First-principles data

[r²SCAN+rVV10] Ag₂CdGeTe₃Se in Cm, monoclinic: bulk modulus K = 45 GPa
[r²SCAN] AgGa₄Al₇ in P-3m1, trigonal: bulk modulus K = 82 GPa
[r²SCAN] BaLa₂ZnS₅ in I4/mcm, tetragonal: bulk modulus K = 63 GPa
[r²SCAN] Sr2ZrF8 in C2/m: bulk modulus K = 62 GPa
[r²SCAN] GaAl₁₄Ge in Amm2, orthorhombic: bulk modulus K = 86 GPa
[r²SCAN] Y2CuGe in Amm2: bulk modulus K = 78 GPa
[r²SCAN] Ba₂NbO(PO₄)₂F in P2₁, monoclinic: bulk modulus K = 47 GPa
[r²SCAN] Cr₂Rh₉Ir in P4/mmm, tetragonal: bulk modulus K = 253 GPa
[r²SCAN] Rh₃Pt₂Ga₃ in Immm, orthorhombic: bulk modulus K = 215 GPa
[r²SCAN+U] Sr3Fe2SnO9 in P-3m1: bulk modulus K = 160 GPa
[r²SCAN] LaMg₂Ni₂ in C2/m, monoclinic: bulk modulus K = 60 GPa
[r²SCAN] Ca₂InGe in Amm2, orthorhombic: bulk modulus K = 43 GPa
[r²SCAN] VFeRuGa in F-43m, cubic: bulk modulus K = 194 GPa
[r²SCAN+rVV10] TlDyS₂ in R-3m, rhombohedral: bulk modulus K = 54 GPa
[r²SCAN] V6WMo in Amm2: bulk modulus K = 191 GPa
[r²SCAN] Nb₆CP₂ in C2/m, monoclinic: bulk modulus K = 217 GPa